compound, symmetry, case, functional, result
Cr3Si-type Ti₃Pt, -, +3% shear strain between [001] and [110], PET-OMat-S (machine-learned potential), energy relative to the unstrained cell 2.424 meV/atom; shear stress 1.656 GPa
KIn₃Br₄, Cmmm, -, r2SCAN meta-GGA, density 4.006 g/cm³; mean distance to the nearest neighbour 3.301 Å; lattice constant a 9.401 Å; lattice constant b 13.26 Å; lattice constant c 4.677 Å; mean distance from the K site to its 6 nearest neighbours 3.290 Å
Al₅P₂As₃, Cm, at 6 GPa, HSE06 hybrid DFT, calculated smallest direct gap 2.430 eV
CsRbH2Te2, Pm, on the lattice of CsRbH2Se2, DD-PBE0, calculated smallest direct gap 4.075 eV